Simulation summary

Task: estimate the r²SCAN+rVV10 result for wurtzite Al0.67Sc0.33N doped with 16.7% B on the cation sites ((0001) film, biaxial strain ε = +2%, one quasi-random cation arrangement in an Al24Sc16B8N48 cell) (remark: this method missed its lab check).
Answer: thickness coupling coefficient kt² 23.9 %

Task: estimate the DFT (LDA) result for wurtzite AlN doped with 33.3% Sc on the cation sites ((0001) film, biaxial strain ε = +3%, one quasi-random cation arrangement in an Al32Sc16N48 cell) (remark: the same calculation in r2SCAN+rVV10 missed its lab check; functionals disagree widely).
Answer: thickness coupling coefficient kt² 53.5 %